Calculations on WSi2C3 [P63mc] with HSE yield a DOS near E_F (about ±0.4 eV) of 0.220 states/eV per atom. With HSE, we obtain for Sr2CaAg [P4mm] a calculated VBM–CBM gap of 0.00 eV. With r²SCAN, we obtain for yttrium nitride [P63/mmc] (+3% shear deformation between [1-100] and [11-20]) a strain energy per atom of 1.030 meV/atom and a shear stress component of 0.641 GPa. With LDA, we obtain for Hf4AuSnN2 [P-6m2] a DOS near E_F (about ±0.2 eV) of 0.380 states/eV per atom. Calculations on Ca3SnSe4 [P4/mmm] (biaxial ε_∥ = -2.4%, (001) plane) with rVV10 yield a calculated minimum vertical band gap of 0.284 eV. With vdW-DF2, we obtain for Ta2WN3 [R32] a calculated VBM–CBM gap of 0.00 eV. With HSE, we obtain for La2Pt [I4/mcm] a DOS near E_F (about ±0.2 eV) of 0.914 states/eV per atom, a G_H of 13.99 GPa, a polycrystalline Young's modulus (Hill) of 38.76 GPa, a second-order elastic constant C11 of 93.11 GPa, a second-order elastic constant C12 of 54.43 GPa and a second-order elastic constant C13 of 38.21 GPa. With r2SCAN+D3(BJ), we obtain for Mo3S3Se2Te [P3m1] (uniaxial [1-100] strain of +1.6%) a V/N of 20.0 Å³/atom. Calculations on Ru3Pt2Ni [P4/mmm] (biaxial ε_∥ = +0.75%, (100) plane) with MACE-MPA-0 (machine-learned potential) (remark: without LO-TO splitting) yield a highest Γ-point phonon frequency of 197 1/cm. Calculations on Y2HfZn3 [C2/m] with WC yield a DOS near E_F (about ±0.4 eV) of 0.907 states/eV per atom. Calculations on ScGe [Pnma] with GGA-PBEsol yield an electron-phonon resistivity at 300 K of 20.8 μΩ cm. With PET-OMAD-S (machine-learned potential), we obtain for K2HgSnTe4 [I-42m] a heat of formation of -0.55 eV atom⁻¹. With SCAN+rVV10, we obtain for ordered Mg0.8Zn0.2Se [I-4m2] a directional harmonic mean hole mass ⟨1/m_h*⟩⁻¹ of 0.579 m0. With GGA-PBEsol, we obtain for WNb2C3 [Amm2] (on the lattice of WMo2C3) an electron-phonon coupling constant λ of 0.693 and a mean free path of electrons at 300 K of 3.570 nm. With HISS+SOC, we obtain for Mg2AuRh [P4/mmm] (remark: doubtful) a mean Fermi speed of 7.617 10⁵ m/s. Calculations on LuGaF6 [R-3] with WC yield a V/N of 14.1 Å³/atom.